DFT results

With DFT-HSE06, we obtain for the (001) surface of layered perovskite Sr2RuO4 in I4/mmm (12.7 Å film) a workfunction of 2.98 eV.